Calculated properties

Crystal & Symmetry & Theory & Energy of mixing from NiAl and CoAl in the Pm-3m structure [meV/atom] \\
\hline
CoNiAl$_2$ intermetallic & P4/mmm, No. 123 & SevenNet-0 (machine-learned potential) & 2.766 \\
CoNi$_3$Al$_4$ intermetallic & Im-3m, No. 229 & SevenNet-0 (machine-learned potential) & 1.976 \\